{"formula": "Ti3Ga2Al(110) slab", "sg": "#123", "case": "slab: large", "xc": "BEEF-vdW, on RPBE's structures", "E_ads(H) from BEEF-vdW [eV]": -0.26, "E_ads(N) from BEEF-vdW [eV]": -1.91, "difference in adsorption energies ΔE_ads(H) − ΔE_ads(N) at the BEEF-vdW level [eV]": 1.64}